At the scalar-relativistic CCSD(T) level, the isolated neutral Ne–Cl diatomic system (lowest-energy state found, classical scattering from the repulsive branch, as a function of c.m. collision energy) (remark: not checked against measurements) shows a momentum transfer cross-section σmt at a collision energy of 100 eV of 2.31 Å² and a momentum transfer cross-section σmt at a collision energy of 300 eV of 1.31 Å².
According to PBEsol (partly with r2SCAN force constants) + T-matrix and Boltzmann transport, a Li interstitial defect in corundum (Al2O3) (+1 charge state, excluding phonon scattering by free carriers, isotropic average) (remark: the same calculation in r2SCAN missed its lab check on dopants that give free carriers; the defect's scattering is probably a little low) has a lattice heat conductivity for 1 × 10¹⁷ defects per cubic centimetre at 300 K of 36.5 W m⁻¹ K⁻¹, a kL (300 K, defect conc. 1e18 cm⁻³) of 36.4 W m⁻¹ K⁻¹, a phononic thermal conductivity at 300 K with 1 × 10¹⁹ defects per cubic centimetre of 36.1 W m⁻¹ K⁻¹, a κL at 300 K with 1 × 10²⁰ defects/cm³ of 33.6 W m⁻¹ K⁻¹ and a lattice part of the thermal conductivity at 300 K with 1 × 10²¹ defects per cm³ of 24.8 W m⁻¹ K⁻¹.
According to RPBE//rev-vdW-DF2, the splitting of an AlO adsorbate into aluminum and oxygen adatoms on the RuAl(100) face terminated by its aluminum layer (remark: this method puts whole depositions too far uphill) has a reaction energy with each species adsorbed separately of 0.70 eV.
According to harmonic transition-state theory on RPBE//rev-vdW-DF2, Si2H6* → SiH3SiH2* + H* on Si-terminated C54-TiSi2(111) with preadsorbed CH3CH(CH3)O at 4.4 nm⁻² (cell cross-section 1.36 nm^2) (remark: the surface itself rearranges; the layer rearranges into a lower form than its reference; an adsorbed state may be short-lived; the layer has a lower arrangement that the search missed; counts from the reactant's rearranged layer; the top may be too high, as its layer is in a higher form than the reactant's; the search may have missed a lower arrangement of the layer; the barrier may be far too high, as the top wasn't joined to the reactant; no saddle, as the path falls straight to the products; further bonds break past the saddle; the reactant is unbound in this method, so this means little) has a 200 °C forward rate constant, log10(k/s⁻¹) of -9.5, a 300 °C forward rate constant, log10(k/s⁻¹) of -6.3 and a 400 °C forward rate constant, log10(k/s⁻¹) of -4.1.